Simulation summary

r²SCAN run on amorphous phase of In-Ga-Zn-O with 1:1:4 cation stoichiometry, Zn atom (bonded to 3 O; to 4 O without the defect; 1.71 Å from the defect) at an O vacancy with one H 3.0 Å away (charge -1; as H on metal; the missing O was bonded to 1 In and 2 Zn; the metals nearest to the vacant site are In at 1.5 Å, Zn at 1.7 Å, Zn at 2.6 Å, Ga at 3.1 Å and Zn at 3.1 Å) (remark: not checked against measurements; a learned potential made the glass; metals trap two of the electrons, and in HSE06 such forms are almost never as stable as charge +1; without the cell's charged background, about 0.2 eV higher per unit of positive charge; with the core hole its sign may differ) finished: Zn 1s BE shift (initial state only) vs. mean Zn BE of the defect-free film = 0.64 eV, initial-state Zn 1s core-level shift (CLS) from the same atom's binding energy in the pristine structure = 0.79 eV
DD-RSH-CAM run on GaAlSb2 (P-4m2), Hf on Ga's site, an ordered alloy finished: d_NN(Hf–Sb) at q = +1 = 2.78 angstrom, hafnium displacement from the lattice site in the +1 charge state = 0.05 angstrom, d_NN(Hf–Sb) at q = 0 = 2.78 angstrom, hafnium displacement from the lattice site in the 0 charge state = 0.04 angstrom
PBEsol + Landauer transport run on Ni at the Σ3 (111)[1-10] symmetric tilt grain boundary (coherent twin) in fcc Rh, substituting for Rh, 1.33 solute atoms per nm² (remark: the same calculation in r2SCAN missed its lab check on pure metals' clean boundaries; what a magnetic solute adds depends strongly on the functional; the functionals differ on the solute's moment; may not be converged; its magnetic state is unsure) finished: RA_↑ = 0.217 fΩ m², spin-down resistance-area product = 0.217 fΩ m²
r2SCAN-D4 on a saddle from the learned potential OrbMol-v2 run on metathesis reaction CuI + TiCl4 → CuCl + TiCl3I in the gas phase (remark: not checked against measurements; DFT didn't confirm this saddle) finished: saddle-point electronic energy relative to the reactant asymptote on the singlet PES (step 1 of 2) = -65.3 kJ mol⁻¹